r²SCAN+rVV10 predicts that NH2 adsorbed on α-cristobalite SiO2(101) with 4.9 Cl per nm² (0.61 intact molecules per nm²) (remark: at best metastable, as a reacted form is lower in r2SCAN+rVV10) has a distortion energy of the surface on adsorption of 1.13 eV, an adsorbate deformation energy of 0.06 eV, an adsorbate-surface interaction energy relative to the deformed fragments of -1.54 eV, an E_c^nl contribution to E_ads of -0.13 eV, a zero-point energy change upon adsorption (ΔZPE) of 0.17 eV and a maximum harmonic frequency of the adsorbate of 3579 cm-1. r²SCAN+rVV10 predicts that N2 adsorbed on bare β-Si3N4(0001) (coverage 0.67 per nm², intact) (remark: the surface is metastable, as it has a lower form) has a distortion energy of the surface on adsorption of 0.09 eV, an adsorbate deformation energy of 0.00 eV, an adsorbate-surface interaction energy relative to the deformed fragments of -0.71 eV, an E_c^nl contribution to E_ads of -0.13 eV, a zero-point energy change upon adsorption (ΔZPE) of 0.06 eV and a maximum harmonic frequency of the adsorbate of 2401 cm-1. r²SCAN+rVV10 predicts that MoCl5 adsorbed on the clean AlN(10-10) surface (1.08 intact molecules per nm²) (remark: partly dissociated, with a bond stretched by over 18%; at best metastable, as a reacted form is lower in r2SCAN+rVV10) has a distortion energy of the surface on adsorption of 2.15 eV, an adsorbate deformation energy of 4.75 eV, an adsorbate-surface interaction energy relative to the deformed fragments of -12.96 eV, an E_c^nl contribution to E_ads of -0.68 eV, a zero-point energy change upon adsorption (ΔZPE) of 0.04 eV and a maximum harmonic frequency of the adsorbate of 474 cm-1. r²SCAN+rVV10 predicts that Ti(OiPr)4 adsorbed on hydroxylated rutile SnO2(110), with 4.7 terminal OH and 4.7 bridging OH per nm² (0.58 intact molecules per nm²) (remark: at best metastable, as a reacted form is lower in r2SCAN+rVV10) has a distortion energy of the surface on adsorption of 0.69 eV, an adsorbate deformation energy of 0.57 eV, an adsorbate-surface interaction energy relative to the deformed fragments of -2.82 eV and an E_c^nl contribution to E_ads of -0.84 eV. r²SCAN+rVV10 predicts that Cl2 on fluorinated bixbyite Y2O3(111) (3.1 bridging F/nm²) (0.52 intact molecules per nm²) (remark: partly dissociated, with a bond stretched by over 18%; at best metastable, as a reacted form is lower in r2SCAN+rVV10) has a distortion energy of the surface on adsorption of 0.80 eV, an adsorbate deformation energy of 0.84 eV, an adsorbate-surface interaction energy relative to the deformed fragments of -2.63 eV, an E_c^nl contribution to E_ads of -0.23 eV, a zero-point energy change upon adsorption (ΔZPE) of 0.03 eV and a maximum harmonic frequency of the adsorbate of 308 cm-1. r²SCAN+rVV10 predicts that SiH2(NEt2)2 adsorbed on hydroxylated wurtzite ZnO(0001), with 5.6 bridging OH per nm² (0.69 intact molecules per nm²) (remark: the slab has an unscreened polarization field; a bond of the surface opens) has a distortion energy of the surface on adsorption of 3.60 eV, an adsorbate deformation energy of 4.86 eV, an adsorbate-surface interaction energy relative to the deformed fragments of -10.50 eV and an E_c^nl contribution to E_ads of -0.97 eV. r²SCAN+rVV10 gives W(CO)6 on GaN(0001) terminated by a 3:1 mix of OH and H2O on the top Ga atoms (0.95 intact molecules per nm²) (remark: the slab has an unscreened polarization field; the surface is metastable, as it has a lower form) a distortion energy of the surface on adsorption of 0.01 eV, an adsorbate deformation energy of 0.01 eV, an adsorbate-surface interaction energy relative to the deformed fragments of -0.45 eV and an E_c^nl contribution to E_ads of -0.33 eV. r²SCAN+rVV10 gives PH3 on Ge(111) whose top Ge atoms each carry one H (0.80 intact molecules per nm²) a distortion energy of the surface on adsorption of 0.01 eV, an adsorbate deformation energy of 0.00 eV, an adsorbate-surface interaction energy relative to the deformed fragments of -0.14 eV, an E_c^nl contribution to E_ads of -0.11 eV, a zero-point energy change upon adsorption (ΔZPE) of 0.03 eV and a maximum harmonic frequency of the adsorbate of 2399 cm-1.